Computed values

At the r2SCAN+rVV10 level, lead sesquioxide in R-3 (at 300 K) shows a median speed (heat carriers along the worst direction) of 0.82 km/s and a median lifetime (heat carriers along the worst direction) of 18 ps. At the r2SCAN level, V6YGe6 in P6/mmm shows a plasma energy of 2.4 eV, a root mean square Fermi speed of 0.35 ×10⁶ m/s, a states of both spins at Fermi level of 0.28 per eV per atom, an electron phonon coupling lambda of 0.18, a transport electron phonon coupling of 0.20 and a phonon energy below which half of the transport coupling lies of 23 meV. At the r2SCAN+U level, BaNiTeO6 in P312 shows a highest phonon frequency of 706 cm-1, a highest longitudinal phonon frequency at gamma of 705 cm-1, a mean phonon frequency of 389 cm-1, a Debye temperature of the mean phonon frequency of 747 K, a widest phonon gap of 123 cm-1 and a zero point energy of 72.4 meV/atom. At the r2SCAN level, hexagonal NiMg2 in P6222 shows a highest phonon energy of 38 meV. According to r2SCAN, Mg2TeO5 in C2/c (at 300 K) has a lattice thermal conductivity of 10 W/(m K), an isotopically pure lattice thermal conductivity of 11 W/(m K), a lattice thermal conductivity in 100 nm grains of 6.7 W/(m K), a lattice thermal diffusivity of 3.9 mm²/s, an isochoric heat capacity of 2.69 MJ/(m³ K) and a heat capacity weighted anharmonic linewidth percent of frequency of 1.5. At the r2SCAN with spin–orbit coupling level, cuprous oxide in P21/m (remark: The undoped crystal's own electrons and holes change the coefficient by 10 μV/K or more up to 10²⁰ per cm³ at 300 K, up to 10²⁰ at 600 K and up to 10²¹ at 900 K, and the second set's often at heavier doping and lower temperature too. Those values, of which some even have their sign reversed, hang on the overlap, and on giving electrons and holes the same relaxation time. r2SCAN can close a real gap. HSE06 gives these bands a gap of 0.35 eV) shows a undoped conductivity over relaxation time (best conducting, 300 K) of 20 ×10¹⁸ per Ω m s, a undoped conductivity over relaxation time (best conducting, 600 K) of 21 ×10¹⁸ per Ω m s, a undoped conductivity over relaxation time (best conducting, 900 K) of 24 ×10¹⁸ per Ω m s, a undoped conductivity over relaxation time (second, 300 K) of 13 ×10¹⁸ per Ω m s, a undoped conductivity over relaxation time (second, 600 K) of 15 ×10¹⁸ per Ω m s and a undoped conductivity over relaxation time (second, 900 K) of 18 ×10¹⁸ per Ω m s. According to HSE06 with spin–orbit coupling, hole carriers in CdAg2SiS4 in Pmn21 has a Seebeck coefficient at 300 K (doping 1e+18 per cm³) of 512 μV/K, a Seebeck coefficient at 300 K (doping 1e+19 per cm³) of 316 μV/K, a Seebeck coefficient at 300 K (doping 1e+20 per cm³) of 143 μV/K and a Seebeck coefficient at 300 K (doping 1e+21 per cm³) of 53 μV/K. According to r2SCAN, melilite-type Be2Pr2GeO7 (at 300 K) has a lattice thermal conductivity of 8.0 W/(m K), an isotopically pure lattice thermal conductivity of 8.0 W/(m K), a lattice thermal conductivity in 100 nm grains of 4.1 W/(m K), a lattice thermal diffusivity of 3.3 mm²/s, an isochoric heat capacity of 2.43 MJ/(m³ K) and a heat capacity weighted anharmonic linewidth percent of frequency of 1.8. At the r2SCAN+rVV10 level, PdCs2As2 in Cmcm (at 300 K) shows a median free path (heat carriers) of 8.2 nm, a median speed (heat carriers) of 1.2 km/s and a median lifetime (heat carriers) of 6.3 ps. At the r2SCAN level, BaPtAs2O8 in P-3 (at 300 K) shows a lattice thermal conductivity within one 100 nm grain (a) of 2.0 W/(m K), a lattice thermal conductivity within one 100 nm grain (b) of 2.0 W/(m K) and a lattice thermal conductivity within one 100 nm grain (c) of 1.1 W/(m K). At the r2SCAN level, Gd3FeAlS7 in P63 shows a vibrational free energy (50 K) of 37 meV/atom, a vibrational free energy (100 K) of 34 meV/atom, a vibrational free energy (200 K) of 17 meV/atom, a vibrational free energy (298 K) of -11 meV/atom, a vibrational free energy (600 K) of -136 meV/atom and a vibrational free energy (1000 K) of -360 meV/atom. According to r2SCAN+U, FeMg3Si2O8 in Pmc21 (remark: without LO-TO splitting) has a highest zone-center phonon of 985 cm-1.